Computed values

- Mg3Al2N4 (space group C2/c), +3% biaxial strain parallel to (100): SevenNet-0 (machine-learned potential) elastic strain energy 12.83 meV atom⁻¹, ⟨σ∥⟩ (tension positive) 5.841 GPa
- Ba2SrCaTi4O12 (space group I4/mmm), -1% biaxial strain parallel to (110): PBEsol elastic strain energy 3.066 meV atom⁻¹, ⟨σ∥⟩ (tension positive) -3.843 GPa
- ordered Mg0.5Zn0.5O (space group R3m), -1.2% biaxial strain parallel to (0001): RPBE elastic strain energy 2.826 meV atom⁻¹, ⟨σ∥⟩ (tension positive) -2.879 GPa
- natrite (Na2CO3), -1.5% biaxial strain parallel to (001): PBEsol+D3(BJ) elastic strain energy 1.996 meV atom⁻¹, ⟨σ∥⟩ (tension positive) -1.972 GPa
- rhombohedral BaTiO3 (space group R3m), -4.5% uniaxial strain along [0001], other dimensions held: PET-OMat-S (machine-learned potential) elastic strain energy 19.55 meV atom⁻¹, axial stress under uniaxial loading (tensile positive) -11.05 GPa
- Pt2CuIn (space group P4/mmm), +2% strain applied along the [100] axis: PET-OMat-S (machine-learned potential) elastic strain energy 2.874 meV atom⁻¹, axial stress under uniaxial loading (tensile positive) 2.774 GPa
- Cu6STe5 (space group Pmm2), +1.5% biaxial (001) strain at constant perpendicular cell length: LDA (remark: doubtful: it includes the strain energy of another functional's geometry) elastic strain energy 7.128 meV atom⁻¹
- beta-Ge3N4, +1.2% biaxial strain parallel to (0001): PET-OMat-S (machine-learned potential) elastic strain energy 4.379 meV atom⁻¹, ⟨σ∥⟩ (tension positive) 4.514 GPa